Computed values

When LaCuPCl (space group R-3m) is calculated with r²SCAN+rVV10, the mean La Bader volume is 21.1 Å3, the mean Cu Bader volume is 14.1 Å3, the mean P Bader volume is 22.8 Å3 and the mean Cl Bader volume is 32.3 Å3.